BaSr7Ti8O24 in No. 221, substitutional Na on the Sr site (Na_Sr) (site 3 of 3), 1 in 7
functional: r²SCAN
calculated largest eigenvalue gap in the neighborhood of the Fermi level: 2.314 eV
calculated gap between the highest occupied and lowest unoccupied levels: 0.000 eV

TaAlB (001) surface in No. 63, 4.6 Å film
functional: r²SCAN
E_surf: 2.62 J/m^2

Cu3AgZn2Si2S8 in No. 5
functional: LDA
remark: doubtful: it includes the strain energy of another functional's geometry
formation energy referenced to the I-4 phases of Cu2ZnSiS4 and Ag2ZnSiS4: 15.08 meV/atom

Ga2S2Se in No. 109
functional: GW (G0W0 from r2SCAN)
calculated VBM–CBM gap: 3.96 eV

Y3IrRhPtZn3 in No. 143, substitutional Ag on the Rh site (Ag_Rh), 1 in 6
functional: r2SCAN+rVV10
substitutional energy: 1.12 eV

FeCo3Pd3 (100) surface in No. 44, 5.3 Å film
functional: LDA
total magnetic moment per atom: 1.35 μB/atom

Sc8AgGa2 (110) surface in No. 12, 8.9 Å film
functional: HSE06
calculated VBM–CBM gap: 0.00 eV

Ni7GaAs2 (100) surface in No. 139, 3.6 Å film
functional: PBEsol
remark: doubtful: the cells may differ in a second way, such as a distortion that only some of them made, so their differences needn't come from the stated change
workfunction: 4.72 eV

Hf4Co2Ni2SiGe7 in No. 8
functional: r²SCAN
mean interatomic distance between silicon and its 3 nearest neighbouring atoms: 2.349 angstrom
mean interatomic distance between germanium and its 3 nearest neighbouring atoms: 2.422 angstrom

InNbO4 in P2/c
functional: PBEsol
shortest interatomic contact: 1.875 angstrom

HfTiPt2Se8 in No. 5, two-dimensional (2D) nanosheet, 1 layer
functional: PBEsol
remark: doubtful: the result may have an error that comes from the set-up or the analysis
ionization energy: 5.44 eV

InAl2AsSb2 in Imm2, (010) surface, 12.9 Å film
functional: HSE06
calculated VBM–CBM gap: 1.27 eV